| Compound | Symmetry | Functional | Enthalpy of formation [eV atom⁻¹] |
|---|---|---|---|
| Ge2S2SnTe | P3m1, #156 | r2SCAN | -0.17 |
| CdPbSe2 | P3m1, #156 | PET-MAD-S 1.6 (machine-learned potential) | -0.58 |
| Cu2Ge5SiSr2 | Amm2, #38 | r2SCAN | -0.34 |
| C3Ta2 | Cmcm, #63 | RPA@r2SCAN | 0.33 |